First-principles data

Task: estimate the r2SCAN result for SnPb3Se4 (I-42m, #121) (cell parameters taken from Cd3SnSe4).
Answer: mean nearest-neighbor separation 2.654 angstrom and average nearest-neighbor distance at the 4-coordinate Pb site 2.773 angstrom